MACE-MPA-0 (machine-learned potential) predicts that CrFe2Rh (space group I4/mmm) has a lowest Γ-point phonon frequency excluding acoustic modes (imaginary reported as negative) of 150.9 cm^-1.
r2SCAN gives FePd<sub>5</sub> (space group P4/mmm) a DOS within ~0.2 eV of E<sub>F</sub> of 1.010 states/eV per atom, a degree of spin polarisation around E<sub>F</sub> of -50.29 % and a largest atomic spin magnetic moment of 3.370 μ_B.
r2SCAN predicts that Nb<sub>2</sub>Pd<sub>3</sub>Pt (space group Pmm2) has a V/N of 16 Å3/atom.
HSE06 predicts that ordered MgTe<sub>0.375</sub>Se<sub>0.625</sub> (space group Cm) has a computed smallest direct gap of 2.612 eV and a hole eff. mass (directional harmonic avg.) of 0.476 m0.